TaW3S2Se6 (space group P-6m2) by r2SCAN+D3(BJ) => DOS near EF (about ±0.4 eV) 0.169 states/eV per atom
NbCo4Ni (space group F-43m, No. 216), neutral antisite nickel on the cobalt sublattice, 24-atom cell by DFT-r2SCAN => DOS near EF (about ±0.4 eV) 1.034 states/eV per atom, spin polarisation of the electronic states near the Fermi level -57.20 %, net spin magnetic moment per cell 23.38 μB, largest local magnetic moment (spin contribution) 1.790 μB